diffusion Monte Carlo on cohesion (with LDA's fixed nodes) gives Te2Br (C2/m) a DMC atomization energy per atom of 2.13 eV atom⁻¹. diffusion Monte Carlo on cohesion (with LDA's fixed nodes) predicts that rhombohedral boron monosulfide has a DMC atomization energy per atom of 5.00 eV atom⁻¹. diffusion Monte Carlo on cohesion (with LDA's fixed nodes) gives Ba3SeO6 (R-3) a DMC atomization energy per atom of 4.66 eV atom⁻¹. diffusion Monte Carlo on cohesion (with LDA's fixed nodes) gives α-aluminium oxide a DMC atomization energy per atom of 6.48 eV atom⁻¹. When Al2O3 (R-3c) is measured, the cohesive energy is 6.342 eV per atom (hexagonal, 0 K).